When monoclinic ordered GaP0.5Sb0.5 in C2/m is calculated with GGA-PBEsol, the average distance from P to its 6 nearest neighbors is 2.523 Å.